compound; system; functional; remark; E_mix (reference: PbSnO2 and PbSnS2 sheets of the same type) [meV per atom]
Pb2Sn2S3O; ultrathin sheet; GGA-PBE; doubtful: the cell and its end members may not have kept one structure; 66.84